{"formula": "VMnCa2O7", "sg": "Cm", "xc": "r2SCAN+U", "electron effective mass [m_e]": 3.60}
{"formula": "CdBa2S2F2", "sg": "P-4m2", "xc": "DFT (r2SCAN)", "electron effective mass [m_e]": 0.42}